Calculated properties

Task: estimate the r²SCAN+rVV10 result for an O atom (bonded to C and Ti; accepting 2 H bonds from O; one of 4 alike) of intact adsorbed Ti(OMe)4 on hydroxylated (0001) surface of α-Al<sub>2</sub>O<sub>3</sub> with a bridging OH density of 15.3 nm⁻² (coverage 0.73 × 10¹⁴ cm⁻²).
Answer: r(O-C) 1.41 angstrom, r(O-Ti) 1.84 angstrom, shortest accepted hydrogen-bond distance r(H···A) with O as donor 1.98 angstrom and height above the topmost non-hydrogen atom of the adsorbate-free surface 2.4 angstrom

Q: What does r²SCAN+rVV10 give for an O atom (in CO; bonded to C) of the adsorbed product of the step CoCp(CO)2 → Co(C5H5)(CO)* + CO* on clean Cu(100) surface (coverage 0.99 × 10¹⁴ cm⁻²) (remark: the product may have lower forms)?
A: The r(O-C) is 1.18 angstrom and the height above the topmost non-hydrogen atom of the adsorbate-free surface is 2.5 angstrom.

Task: estimate the r²SCAN+rVV10 result for an O atom (in a molecule with no bond to the surface; bonded to C; accepting an H bond from O) of intact adsorbed EtCOOH on (2×1)-reconstructed Si(100) surface with one Si–OH and one Si–H per dimer, all Si–OH on the same side of the row (coverage 0.85 × 10¹⁴ cm⁻²) (remark: the surface is metastable, as it has a lower form; at best metastable, as a reacted form is lower).
Answer: r(O-C) 1.22 angstrom, H-bond distance as acceptor, measured to the H on the donor O 1.71 angstrom and height above the topmost non-hydrogen atom of the adsorbate-free surface 0.3 angstrom

Q: What does r²SCAN+rVV10 give for an O atom (bonded to C and Si, and to Zr of the surface; accepting an H bond from O) of intact adsorbed SiMe3(OEt) on hydroxylated monoclinic ZrO2(-111), with 4.5 bridging OH per nm² (coverage 0.75 per nm²) (remark: a bond of the surface opens)?
A: The r(O-C) is 1.46 angstrom, the r(O-Si) is 1.71 angstrom, the O–Zr(surf) bond length is 2.50 angstrom, the H-bond distance as acceptor, measured to the H on the donor O is 2.04 angstrom and the height above the topmost non-hydrogen atom of the adsorbate-free surface is 1.2 angstrom.

Task: estimate the r²SCAN+rVV10 result for an O atom (bonded to C, and to Hf of the surface; accepting an H bond from O) of intact adsorbed hexafluoroacetylacetone (enol) on fluorinated m-HfO<sub>2</sub>(001) with 7.6 bridging F/nm² (coverage 0.95 × 10¹⁴ cm⁻²) (remark: one of several forms of this termination; the surface is metastable, as it has a lower form; at best metastable, as a reacted form is lower).
Answer: r(O-C) 1.32 angstrom, O–Hf(surf) bond length 2.06 angstrom, H-bond distance as acceptor, measured to the H on the donor O 2.08 angstrom and height above the topmost non-hydrogen atom of the adsorbate-free surface 1.0 angstrom

Task: estimate the r²SCAN+rVV10 result for an O atom (in C5H2F6O2; bonded to C, and to Si of the surface; accepting an H bond from O) of reacted hexafluoroacetylacetone (enol) (inserted into a surface Ge-Si bond) on dimer-reconstructed Si<sub>0.5</sub>Ge<sub>0.5</sub>(100) bearing OH on Si and H on Ge in all dimers, in an alternating left-right pattern along the row (coverage 0.82 × 10¹⁴ cm⁻²) (remark: one random arrangement of the alloy; other products may be lower).
Answer: r(O-C) 1.42 angstrom, O–Si(surf) bond length 1.67 angstrom, H-bond distance as acceptor, measured to the H on the donor O 1.86 angstrom and height above the topmost non-hydrogen atom of the adsorbate-free surface -0.2 angstrom

Task: estimate the r²SCAN+rVV10 result for an O atom (in C5O5W; bonded to C; 3.6 Å above the adsorbate-free surface's top heavy atom; one of 4 alike) of the adsorbed product of the step W(CO)6 → W(CO)5* + CO on SiO<sub>2</sub>(101) (α-cristobalite, single SiOH: 4.9 nm⁻²) (coverage 0.61 × 10¹⁴ cm⁻²) (remark: the product may have lower forms).
Answer: r(O-C) 1.15 angstrom

Task: estimate the r²SCAN+rVV10 result for an O atom (in CH3O; bonded to C, and to Ta of the surface) of reacted SiMe3(OMe) (split into C3H9Si (on N) and CH3O (on Ta)) on bare, distorted (100) surface of cubic TaN (coverage 0.65 × 10¹⁴ cm⁻²) (remark: the thin slab distorts; the surface is metastable, as it has a lower form; other products may be lower).
Answer: r(O-C) 1.39 angstrom, O–Ta(surf) bond length 1.95 angstrom and height above the topmost non-hydrogen atom of the adsorbate-free surface 1.5 angstrom

Q: What does r²SCAN+rVV10 give for an O atom (bonded to C and Ti) of intact adsorbed Ti(OiPr)4 on clean Ru(0001) surface (coverage 0.63 × 10¹⁴ cm⁻²)?
A: The r(O-C) is 1.41 angstrom, the r(O-Ti) is 1.81 angstrom and the height above the topmost non-hydrogen atom of the adsorbate-free surface is 4.3 angstrom.

Task: estimate the r²SCAN+rVV10 result for an O atom (bonded to C and Si, and to Mo of the surface; one of 2 alike) of intact adsorbed (3-aminopropyl)triethoxysilane on bare Mo(110) (coverage 0.65 per nm²).
Answer: r(O-C) 1.46 angstrom, r(O-Si) 1.67 angstrom, O–Mo(surf) bond length 2.24 angstrom and height above the topmost non-hydrogen atom of the adsorbate-free surface 2.3 angstrom

Task: estimate the r²SCAN+rVV10 result for an O atom (bonded to C, and to Ga of the surface; accepting an H bond from O) of intact adsorbed hexafluoroacetylacetone (enol) on In<sub>0.5</sub>Ga<sub>0.5</sub>As(110) (clean surface) (coverage 0.69 × 10¹⁴ cm⁻²) (remark: the alloy is an ordered stand-in).
Answer: r(O-C) 1.32 angstrom, O–Ga(surf) bond length 1.94 angstrom, H-bond distance as acceptor, measured to the H on the donor O 1.63 angstrom and height above the topmost non-hydrogen atom of the adsorbate-free surface 1.2 angstrom

Task: estimate the r²SCAN+rVV10 result for an O atom (bonded to C and Si; one of 2 alike) of intact adsorbed Si(OEt)4 on clean NiSi(010) surface (indexed in Pnma with b as the shortest axis) (coverage 0.44 × 10¹⁴ cm⁻²) (remark: the thin slab distorts; the surface is metastable, as it has a lower form).
Answer: r(O-C) 1.44 angstrom, r(O-Si) 1.61 angstrom and height above the topmost non-hydrogen atom of the adsorbate-free surface 4.2 angstrom